{"formula": "decomposition of H2O* to OH* + H* on the (0001) surface of ruthenium precovered with ethylbenzene at 1.3 molecules per square nanometer", "case": "1.59 nm² cell, PhEt: ethylbenzene", "xc": "rev-vdW-DF2", "remark": "this method missed its lab check on clean surfaces' barriers", "activation energy from the adsorbed reactant [eV]": 0.58, "transition-state energy relative to the separately adsorbed products [eV]": 1.07}